Computed values

- Y3ScS6 [Cm]: rVV10 direction-averaged hole mass m_h (harmonic mean) 0.978 m_0, G_Hill 18.17 GPa, Hill Young's modulus E_H 47.14 GPa, largest normal-mode wavenumber at the simulation cell's Brillouin-zone center 315.9 cm-1, Sc2S3–Y2S3 mixing energy (P-3m1 endmembers as reference) 12.33 meV atom⁻¹, ν_VRH 0.297
- BeScAlSe4 [I-4]: mBJ direction-averaged hole mass m_h (harmonic mean) 4.118 m_0
- Ga6AlN7 [I-4m2]: LDA direction-averaged hole mass m_h (harmonic mean) 0.442 m_0
- Ga2Al2BiSb3 [C2]: GGA-PBEsol (remark: doubtful: the gap is so narrow that the bands may be inverted) direction-averaged hole mass m_h (harmonic mean) 0.048 m_0
- ScAlWO6 [P-31c]: r2SCAN+D3(BJ)-ATM direction-averaged hole mass m_h (harmonic mean) 0.941 m_0
- YScAl2N4 [R3m]: r²SCAN direction-averaged hole mass m_h (harmonic mean) 0.431 m_0
- Sn2GeS2Se4 [P3m1]: r2SCAN+D3(BJ) (remark: doubtful: the gap is so narrow that the bands may be inverted) direction-averaged hole mass m_h (harmonic mean) 0.582 m_0
- Ca6HfS8 [Fm-3m]: r²SCAN direction-averaged hole mass m_h (harmonic mean) 0.671 m_0
- ScCu2YO4 [P-3m1]: rev-vdW-DF2 (remark: doubtful) direction-averaged hole mass m_h (harmonic mean) 6.870 m_0
- InSb2O4Br [P4/mmm]: GGA-PBEsol direction-averaged hole mass m_h (harmonic mean) 0.698 m_0, G_Hill 41.32 GPa, Hill Young's modulus E_H 106.2 GPa, elastic constant C11 179.5 GPa, elastic constant C12 118.7 GPa
- CuZnInSe3 [Cm]: HSE (remark: doubtful) direction-averaged hole mass m_h (harmonic mean) 0.290 m_0
- BaCaSn2O6 [Imm2]: r²SCAN (remark: doubtful) direction-averaged hole mass m_h (harmonic mean) 2.084 m_0
- MgBeSn2P4 [I-4]: GGA-PBEsol direction-averaged hole mass m_h (harmonic mean) 0.243 m_0, G_Hill 35.35 GPa, Hill Young's modulus E_H 90.55 GPa, elastic constant C11 96.54 GPa, elastic constant C12 53.52 GPa
- Mg3Mn2HgTe6 [P3m1]: LDA+U (remark: not the ground state) direction-averaged hole mass m_h (harmonic mean) 0.266 m_0, largest atomic spin magnetic moment 4.559 Bohr magnetons
- Sn5Pb3O12 [P1]: GGA-PBEsol (remark: doubtful) direction-averaged hole mass m_h (harmonic mean) 1.421 m_0
- Zn2SnSiSb2P2 [P1]: LDA direction-averaged hole mass m_h (harmonic mean) 0.164 m_0, largest normal-mode wavenumber at the simulation cell's Brillouin-zone center 444.4 cm-1
- Cu2InAlO4 [C2/m]: r²SCAN (remark: doubtful) direction-averaged hole mass m_h (harmonic mean) 3.222 m_0
- PbZn4SSe4 [R3m]: vdW-DF3-opt1 direction-averaged hole mass m_h (harmonic mean) 0.396 m_0
- CsAgBr2 [R-3m]: TM (remark: doubtful) direction-averaged hole mass m_h (harmonic mean) 1.073 m_0
- In2TiF6 [C2/m]: SCAN+rVV10 direction-averaged hole mass m_h (harmonic mean) 0.723 m_0
- Cs2SrCl4 [I4/mmm]: PBEsol+D3(BJ) (remark: doubtful) direction-averaged hole mass m_h (harmonic mean) 2.931 m_0
- CsCuSe [Cmcm]: optPBE-vdW direction-averaged hole mass m_h (harmonic mean) 0.641 m_0, G_Hill 5.65 GPa, Hill Young's modulus E_H 15.11 GPa, ν_VRH 0.336, aggregate compressional wave velocity V_P 2.372 km s⁻¹
- H2ScBr5 [P1]: HSE06+D3(BJ) (remark: doubtful) direction-averaged hole mass m_h (harmonic mean) 2.139 m_0
- In3VO4 [Imm2]: r²SCAN direction-averaged hole mass m_h (harmonic mean) 0.378 m_0
- SnSbAsO6 [P312]: r²SCAN direction-averaged hole mass m_h (harmonic mean) 0.577 m_0
- CaBi2TiO6 [R3]: PBEsol+U (remark: doubtful) direction-averaged hole mass m_h (harmonic mean) 2.011 m_0
- Ba4AsBr2Cl3 [Imm2]: mTASK (remark: doubtful) direction-averaged hole mass m_h (harmonic mean) 1.457 m_0
- LuScS2F2 [Imma]: GGA-PBEsol direction-averaged hole mass m_h (harmonic mean) 0.474 m_0, G_Hill 61.07 GPa, Hill Young's modulus E_H 157.3 GPa, largest normal-mode wavenumber at the simulation cell's Brillouin-zone center 412.7 cm-1, ScSF–LuSF mixing energy (P4/nmm endmembers as reference) 12.80 meV atom⁻¹, ν_VRH 0.288
- Sr2RuGaO6 [Fm-3m]: SCAN+rVV10 (remark: not the ground state) direction-averaged hole mass m_h (harmonic mean) 1.794 m_0, largest atomic spin magnetic moment 1.964 Bohr magnetons
- Ba2AuAs [R-3m]: TASK (remark: doubtful) direction-averaged hole mass m_h (harmonic mean) 1.509 m_0
- At2I [C2]: LDA (remark: doubtful) direction-averaged hole mass m_h (harmonic mean) 0.357 m_0
- Mg2GeO4 (magnesium orthogermanate) [I-42d]: r²SCAN (remark: doubtful) direction-averaged hole mass m_h (harmonic mean) 3.309 m_0